{"formula": "ordered Ge0.5Si2Sn0.5C2", "sg": "P3m1", "case": "V_C⁰ center (site 3 of 4), 30-atom supercell", "xc": "r2SCAN", "density of states within about 0.4 eV of the Fermi energy [states/eV per atom]": 0.104}